First-principles data

Formula, Space group, Case, Method, Remark, Result
monoclinic InBiSb₂S₃Te₃, No. 8, "ordered, space group Cm, 100% unlike pairs", r2SCAN+D3(BJ), -, conduction-band effective mass 0.20 m0
Zr2Pt6B, Fm-3m, on the lattice of V2Pt6B, SCAN, -, N(E) within ~0.2 eV of EF 1.003 states/eV per atom
tetragonal MnAl₂B₂, No. 127, -, HSE06 hybrid DFT, doubtful, frequency of the lowest Γ-point optical mode (negative values denote imaginary frequencies) 226.9 1/cm
ZnGa2SeTe3, P1, P1 order with 42% unlike pairs, HSE06 hybrid DFT, -, density 5.410 g cm⁻³; mean nearest-neighbor separation 2.558 angstrom; a-axis lattice constant 7.153 angstrom; b lattice parameter 7.187 angstrom; c-axis length 8.391 angstrom
tetragonal BaPbMnZn₂As₂O₂, No. 107, -, DFT (PBEsol), -, formation enthalpy -0.95 eV per atom
orthorhombic Nb₃B₄, No. 71, (100)-plane biaxial strain: +2%, optB88-vdW, -, N(E) within ~0.2 eV of EF 0.314 states/eV per atom
tetragonal MgY₃Sn₂, No. 123, -, HSE06 hybrid DFT, -, N(E) within ~0.2 eV of EF 0.500 states/eV per atom
tetragonal Sc₆TiV₃Ag₂, No. 107, -, r2SCAN meta-GGA, not the ground state; doubtful, density 4.767 g cm⁻³; mean nearest-neighbor separation 2.919 angstrom; a-axis lattice constant 4.871 angstrom; c-axis length 20.15 angstrom; mean radius of the first coordination shell around the scandium site 3.138 angstrom